Computed values

When ZrTi₂MoN₄ in R3m ((0001) plane strained biaxially by -1%) is calculated with PBEsol (remark: doubtful: the average over energy may be far from the value at the Fermi level itself, and can even change the other way), the density of states within about 0.2 eV of the Fermi level is 0.437 states/eV per atom.